DFT results

Compound; Symmetry; System; Method; Remark; Result
hydrogenated amorphous carbon (a-C:H, 36 at.% H, C96H54 cell); -; one CH4 molecule, bottleneck in one amorphous cell, ringed by 17 C atoms, centred 1.57 Å from the closest atom of the unperturbed matrix, shortest contact d(H–H) = 1.51 Å; PBE0-D3(BJ) on r2SCAN+rVV10 geometries; "not checked against measurements; the glass is a bond-switching model; a lower path may be missing"; "overall permeation barrier along the optimal minimum-energy path (MEP) through the glass, referenced to the isolated gas species 2.77 eV; activation energy for diffusion, from the most stable site to the top of the easiest path through the glass 2.76 eV"
(113) TB in MnP-type NiSi; -; -; r2SCAN; not checked against measurements; separation energy 2.81 J/m2
amorphous indium zinc oxide with an atomic In:Zn ratio of 1:3; -; Zn atom (bonded to 4 O at 1.92 to 2.05 Å) (the lower in coupling of 2 such), sample 2, generated by quenching, no defect introduced; LAK on r2SCAN geometries; "such values missed their lab check; a learned potential made the glass"; C_Q(⁶⁷Zn) -16.4 MHz
single Ag adatom on freestanding graphene with one C vacancy, lattice expanded 6% in both in-plane directions; -; where the adatom comes to rest; r2SCAN+rVV10; this method missed its lab check; absolute out-of-plane displacement from the sheet mid-plane 1.21 Å
amorphous In-Ga-Zn oxide (In:Ga:Zn = 2:1:1); -; "In atom (neighbours O at 2.05, 2.10, 2.10, 2.14 and 2.26 Å; nearest metal In at 3.07 Å; 2.22 Å from the defect) at an O vacancy (charge +2; the missing O was bonded to 3 In and 1 Zn; nearest metals In at 2.2 Å, In at 2.2 Å, In at 2.4 Å, Zn at 2.9 Å and In at 3.6 Å)"; LAK ΔSCF on r2SCAN geometries; "not checked against measurements; a learned potential made the glass; includes a lasting rearrangement of the glass; without the cell's charged background, about 0.2 eV higher per unit of positive charge"; XPS chemical shift ΔE_b of the In 3d level relative to its mean in the defect-free film 0.44 eV
Sc-doped wurtzite GaN with Sc on 33.3% of cation sites; -; (0001)-oriented film at -1% biaxial strain, single Ga32Sc16N48 special quasirandom structure, monodomain; PBEsol; not checked against measurements; "C11 281 GPa; C12 144 GPa; C13 124 GPa; C33 247 GPa; C44 68 GPa"
gas-phase reaction [CdF2]2 → 2 CdF2; -; -; a collision-limit estimate on CCSD(T)//PBE0-D3(BJ); not checked against measurements; "upper bound on log10(k∞/s⁻¹) at 200 °C 1.1; upper bound on log10(k∞/s⁻¹) at 300 °C 3.8; upper bound on log10(k∞/s⁻¹) at 400 °C 5.7"
cleavage of the SnF2–I bond in gas-phase SnF2I; -; -; PBE0-D3(BJ)//ωB97X-D3(BJ); not checked against measurements; 0 K bond dissociation energy 0.67 eV
V_Ga–O_N complex at the 180° (21-30) domain wall in wurtzite GaN; -; IDB* with kinks 2.5 u.c. apart, migration step = shift of the existing kinks, q = -2, r_1 = (0.333, 0.667, 0), r_2 = (-0.333, 0.333, 0) (fractional, nonpolar parent cell), A_wall = 87 Å² per defect; r2SCAN on r2SCAN+rVV10 geometries; "not checked against measurements; uncorrected for its images' field, which can attract the wall"; "E_a for domain-wall motion past the defect (overall, easy direction) 1.769 eV; highest overall energy barrier for domain-wall motion past the defect in the harder direction 1.889 eV"
α-alumina; R-3c; Rh at an interstitial site, spin magnetic moments of 1 and 0 μB in charge states 0 and -1, respectively; DD-r2SCAN; "one vibration describes it poorly; such values missed their lab check"; "Huang–Rhys S of the final charge state 0 after a vertical transition at the geometry of charge state -1 83; ħω_eff, charge state q = 0, along the 0/-1 configuration coordinate 23 meV; Huang–Rhys S of the final charge state -1 after a vertical transition at the geometry of charge state 0 58; ħω_eff, charge state q = -1, along the 0/-1 configuration coordinate 29 meV; free-to-bound emission linewidth at 0 K (electron capture in charge state 0) 0.50 eV; emission FWHM at 0 K for hole capture in charge state -1 0.56 eV"
Cu self-diffusion along the Σ13 (510)[001] symmetric tilt grain boundary in fcc Cu; -; -; RPBE; the same calculation in r2SCAN missed its lab check; "sum of migration energy along [001] and any defect formation energy 0.36 eV; sum of migration energy along [1-50] and any defect formation energy 1.27 eV"
CH3C(C)C(C)CHCHCC(ads) → CH2C(C)C(C)CHCHCC(ads) + H(ads) on the Ru(0001) surface; -; -; rev-vdW-DF2; -; "d(C–H) at the transition state for the bond being cleaved 1.45 Å; abs(ν_imag) at the TS, rigid slab 721 1/cm; net Bader charge of the adsorbate at the transition state -1.70 e; ZPE correction to E_a,fwd -0.16 eV"